Within HSE06@PBE, Tl3AsS3 (space group R3m) (+1.6% biaxial strain in the (0001) plane, other dimensions held) is found to have a calculated minimum direct energy gap of 1.432 eV.

Within HSE06, Li4SnSiS6 (space group No. 1) is found to have a calculated minimum direct energy gap of 3.654 eV and a median of the optical transition energies of 7.961 eV.

Within LDA, Al3GaSe6 (space group No. 8) (+1.5% (001) biaxial strain) is found to have a calculated minimum direct energy gap of 1.911 eV.

When CuBiS2 (Pnma) is measured, the band gap is 1.65 eV (approximate value). Within BEEF-vdW, CuBiS2 (space group No. 122) is found to have a calculated minimum direct energy gap of 0.586 eV.

Within r2SCAN, YCuSTe (space group No. 14) is found to have a calculated minimum direct energy gap of 0.714 eV.

Within SCAN+rVV10, PbZn3Te4 (space group R3m) is found to have a calculated minimum direct energy gap of 1.403 eV.

Within HISS, LiIrS2 (space group No. 164) is found to have a calculated minimum direct energy gap of 3.079 eV, a hole conductivity effective mass (directional harmonic mean) of 0.848 m_e, a modulus of rigidity (Hill average) of 48.21 GPa, a polycrystalline Young's modulus (Hill) of 122.0 GPa, a C11 of 229.7 GPa and a C12 of 70.24 GPa.

Within GW (G0W0@HSE06), PbZrSi2O7 (space group No. 5) is found to have a calculated minimum direct energy gap of 5.880 eV.